When an O atom (bonded to 2 In and 2 Ga; 3.26 Å from the defect) at an O vacancy (charge +2; the missing O was bonded to 1 In and 3 Ga; nearest metals Ga at 2.2 Å, Ga at 2.3 Å, Ga at 2.3 Å, In at 2.7 Å and Ga at 3.0 Å) in amorphous In-Ga-O with In:Ga = 1:1 is calculated with r²SCAN (remark: such values missed their lab check; a learned potential made the glass; the sign means little, as η is near 1), the nuclear quadrupole coupling constant C_Q of ¹⁷O is -1.84 MHz and the EFG asymmetry parameter η is 0.91.

When the reaction HCl(g) → HCl(surface, split or whole) on diamond(100)-2×1 with two H per dimer (one per atom) and an adsorbed HCl coverage of 1.0 nm⁻² (1.01 nm² cell) is calculated with r2SCAN+rVV10 (remark: this method missed its lab check on metals; a rebuilt layer, which a real surface needn't reach), the ΔEr averaged over coverage from 0 to this value is 0.91 eV.

We ran a mean-field microkinetic model on r2SCAN+rVV10//rev-vdW-DF2 (worse than guessing on published processes) on thermal ALD of CoSi2 on Si-terminated CoSi2(111) from Co(EtCp)2, then SiH4, then H2 (doses: 10 Pa for 2 s then 100 Pa for 10 s then 100 Pa for 10 s, with 5 s purges) (remark: this model missed its lab check; growth from the precursor alone may be false; the model has no sink for the precursor's carbon, so any that stays limits growth; no growth of CoSi2; that may be false, as this functional puts deposition too far uphill) and found that its net Co GPC at 100 °C is 0.00 atoms/nm² and its net Si GPC at 100 °C is 0.00 atoms/nm².

We ran DD-RSH-CAM on Pt in an interstitial position in ordered ZnSe0.25S0.75 [P-43m, cubic] (an ordered alloy) (remark: a lower state may be missing; this method missed its lab check) and found that its maximum stable charge state is 2 e and its lowest stable charge state q is 0.00 e.